Calculated properties

r2SCAN molecular dynamics run on Si(110), with one H on each top Si atom, then modified (added H: 4.8 per nm²), recoil ejection of H from the surface, kick along the outward normal to the H atom, which has 1 H-Si bond to the surface and is outermost, 1.25 nm² cell at 0 K, one trajectory after a recoil of 4.049 eV finished: E⊥(H) at t = 2.03 fs = 2.93 eV, E⊥(H) at t = 4.65 fs = 1.41 eV, E⊥(H) at t = 8.5 fs = 0.62 eV, E⊥(H) at t = 13.92 fs = 0.31 eV